Simulation summary

## trigonal GaInS2 (P3m1)
rev-vdW-DF2 results
electron effective mass: 0.15 m₀

## orthorhombic Cd2Ni3Pt3 (Pmmm), no spin
PBEsol results
lattice constant a: 3.760 Å
lattice parameter b: 3.920 Å
unit-cell edge length c: 7.681 Å
ρ: 14.46 g cm⁻³
average nearest-neighbor distance ⟨d_NN⟩: 2.669 Å

## rhombohedral BC2V6 (R-3), -0.5% biaxial strain in the (0001) plane
r2SCAN results
lattice constant a: 4.993 Å
unit-cell edge length c: 13.63 Å
ρ: 5.764 g cm⁻³
average nearest-neighbor distance ⟨d_NN⟩: 2.029 Å
shortest B nearest-neighbour distance: 2.066 Å
longest B–neighbour distance in the first coordination sphere: 2.066 Å

## BiScCl6 (R-3)
PBEsol results
hole effective mass (harmonic mean over directions): 1.624 m₀
shear modulus (VRH average): 15.15 GPa
E_VRH: 36.95 GPa
C11: 38.29 GPa
C12: 6.65 GPa

## W2Ru7Ni (P3m1)
SevenNet-0 (machine-learned potential) results
bulk modulus: 268 GPa

## monoclinic Sn2Ir (C2/m)
TM results
DOS within ~0.2 eV of E_F: 0.420 states/eV per atom

## tetragonal Rh2MoTaTi2 (P4mm), on the lattice of Ti2TaMoCu2
PBEsol results
bulk modulus: 224 GPa

## trigonal Al2GaP3 (P3m1), +1.6% uniaxial strain along [0001]
PBEsol+D3(BJ) results
energy relative to the unstrained structure: 2.355 meV per atom
uniaxial normal stress (compression negative): 2.406 GPa

## monoclinic CdZnMg4O6 (C2)
PBEsol results
mean atomic volume: 10.1 Å³ per atom

## orthorhombic Al2Bi3Lu3N (Fmm2)
PBEsol results
ρ: 9.138 g cm⁻³
average nearest-neighbor distance ⟨d_NN⟩: 2.645 Å
lattice constant a: 6.920 Å
lattice parameter b: 10.43 Å
unit-cell edge length c: 12.28 Å

## PbMgSn3Se2Te3 (Amm2)
vdW-DF2 results
calculated E_g (direct): 0.390 eV

## trigonal Sn4CuAuPd2 (P-3m1)
r2SCAN results
mean atomic volume: 20.3 Å³ per atom

## cubic La2SbSe (Fd-3m), +2.4% biaxial strain in the (001) plane
r2SCAN results
mean atomic volume: 33.1 Å³ per atom

## L12 InSc3
optPBE-vdW results
C44: 38.42 GPa
Voigt-Reuss-Hill Poisson ratio ν_VRH: 0.279
longitudinal sound velocity v_l (polycrystalline): 4.830 km/s
aggregate shear-wave velocity V_S: 2.674 km/s
Debye temperature from elastic wave velocities: 311.3 K
measured: InSc3 (P63/mmc): Debye temperature = 343 K (from elastic constants, sound velocity)

## trigonal CdInCsCl6 (P312), on the lattice of CsGaCdCl6
PET-OMAD-S (machine-learned potential) results
C44: 8.17 GPa
Voigt-Reuss-Hill Poisson ratio ν_VRH: 0.374
longitudinal sound velocity v_l (polycrystalline): 2.998 km/s
aggregate shear-wave velocity V_S: 1.346 km/s
Debye temperature from elastic wave velocities: 143.6 K

## C3S8 (P-1)
r²SCAN+D3(BJ) results
lowest zone-center optical phonon frequency (negative if imaginary): 37.92 cm⁻¹